First-principles data

Q: What does OFR2 give for TiMo2Se2Te4 (P-6m2, hexagonal) (remark: doubtful: it includes the strain energy of another functional's geometry)?
A: The E_f is -0.57 eV per atom.

Task: estimate the rev-vdW-DF2 result for Ni2CrS4 (I-42m, tetragonal).
Answer: E_f -0.58 eV per atom

Q: What does MACE-MPA-0 (machine-learned potential) give for Ag4CuAl5 (P4/mmm, tetragonal)?
A: The E_f is -0.05 eV per atom.

Q: What does mBEEF give for TiMnFe2Ir2Al2 (P-4m2, tetragonal) (remark: doubtful: it includes the strain energy of another functional's geometry)?
A: The E_f is -0.60 eV per atom.

Task: estimate the GGA-PBEsol result for Cr5Ge3 (I4/mcm).
Answer: E_f -0.04 eV per atom

Q: What does optB88-vdW give for VRu3 (Pm-3m)?
A: The E_f is -0.10 eV per atom.

Q: What does SOGGA give for SrZnF4 (I41/a) (remark: doubtful: it includes the strain energy of another functional's geometry)?
A: The E_f is -3.06 eV per atom.

Q: What does GAM give for HfAu4Ag (C2/m, monoclinic)?
A: The E_f is -0.11 eV per atom.